| compound | symmetry | system | functional | remark | result |
|---|---|---|---|---|---|
| Ru3 V1 | Pm-3m | - | r²SCAN | - | N(E) within ~0.2 eV of E$_{F}$ 1.117 states/eV per atom; average Fermi velocity 4.602 10⁵ m/s |
| Ag1 Ca2 Co3 | R-3m | - | HSE06 | - | N(E) within ~0.2 eV of E$_{F}$ 0.281 states/eV per atom; spin polarization around the Fermi energy 2.74 %; largest atomic spin magnetic moment 1.940 Bohr magnetons |
| Cd1 Mn1 Si1 | P4/nmm | in the unit cell of MgMnSi | HSE06 | - | N(E) within ~0.2 eV of E$_{F}$ 0.305 states/eV per atom; spin polarization around the Fermi energy -14.09 %; largest atomic spin magnetic moment 3.964 Bohr magnetons |
| C2 Cr3 Mo1 Nb1 | Cm | +2% uniaxial deformation along [001] | r²SCAN | doubtful: the average over energy may be far from the value at the Fermi level itself, and can even change the other way | N(E) within ~0.2 eV of E$_{F}$ 0.608 states/eV per atom |
| Au1 Cu1 Pd2 Sn2 | P3m1 | -0.5% uniaxial deformation along [1-100] | WC | - | N(E) within ~0.2 eV of E$_{F}$ 0.336 states/eV per atom |
| Ca4 Cd1 Sn2 | R-3m | under 8 GPa | HSE06 | - | N(E) within ~0.2 eV of E$_{F}$ 0.189 states/eV per atom |
| Mo1 N4 Ru2 Ti1 | P-3m1 | under 12 GPa | mBEEF | - | N(E) within ~0.2 eV of E$_{F}$ 0.775 states/eV per atom |
| Co2 Fe1 Sn1 | P4/mmm | - | r²SCAN | - | N(E) within ~0.2 eV of E$_{F}$ 0.241 states/eV per atom; average Fermi velocity 6.616 10⁵ m/s; spin polarization around the Fermi energy 19.42 %; largest atomic spin magnetic moment 3.162 Bohr magnetons |